Computed values

We ran r2SCAN on r2SCAN+rVV10 geometries on intact adsorbed AlH3(NEtMe2) on clean (111) surface of copper (coverage 1.14 × 10¹⁴ cm⁻²) (remark: at best metastable, as a reacted form is lower) and found that its work function after adsorption is 2.97 eV.